{"compound": "Cd4S3Se", "space_group": "Pm", "method": "PBE0@PBE", "calculated energy band gap [eV]": 2.6}
{"compound": "anatase TiO2", "space_group": "I4_1/amd", "system": "+1% strain applied along the [110] axis", "method": "DFT-PBEsol", "lattice parameter a [Å]": 3.777, "lattice parameter c [Å]": 9.506, "mass density [g cm⁻³]": 3.913, "mean NN distance [Å]": 1.930, "minimum first-shell distance around O [Å]": 1.930, "longest O–neighbour distance in the first coordination sphere [Å]": 1.977, "experimental value": "unstrained TiO2 (anatase, I41/amd): a = 3.782, c = 9.502 Å, density = 3830 kg/m³"}
{"compound": "Ba2 Cl2 P1 Rb1", "space_group": "P-6m2", "method": "DFT-PBE", "volume per atom [Å³/atom]": 37}
{"compound": "Ni6BSi2", "space_group": "P-62m", "method": "DFT-r2SCAN", "electronic DOS in a window of about ±0.2 eV centered on the Fermi energy [states/eV per atom]": 0.416}
{"compound": "Ge1 Hf1 O4", "space_group": "P2_1", "method": "DFT-PBE", "average Hf-site bond length (4 nearest neighbors) [Å]": 1.934}
{"compound": "Cd8 S1 Se1 Te6", "space_group": "Pmm2", "method": "DFT-PBE", "longest Se–neighbour distance in the first coordination sphere [Å]": 2.714}
{"compound": "Cu2 O4 Sn1", "space_group": "I-42m", "method": "SevenNet-l3i5 (machine-learned potential)", "remark": "doubtful: it relaxed to a cell whose proportions differ from the given one's by over 8%", "lowest zone-center optical phonon frequency (negative if imaginary) [1/cm]": 68.39}
{"compound": "Hf1 Se1 Te1", "space_group": "P-6m2", "method": "DFT (LDA)", "electronic DOS in a window of about ±0.2 eV centered on the Fermi energy [states/eV per atom]": 0.381}
{"compound": "Al1 Co1 Cu1 Ir1", "space_group": "F-43m", "method": "MACE-MPA-0 (machine-learned potential)", "volume per atom [Å³/atom]": 13}
{"compound": "Co1 Cs2 Cu1 F6", "space_group": "Fm-3m", "method": "PET-OMat-S (machine-learned potential)", "lowest zone-center optical phonon frequency (negative if imaginary) [1/cm]": -193.1}
{"compound": "HfN", "space_group": "P63/mmc", "system": "+3.6% uniaxial strain along [0001]", "method": "DFT-PBEsol", "strain averaged over the two transverse directions [%]": -0.719}
{"compound": "Cs2 Mn1 Se2", "space_group": "Ibam", "system": "in the Cs2MnTe2 lattice", "method": "r2SCANh", "calculated energy band gap [eV]": 2.2}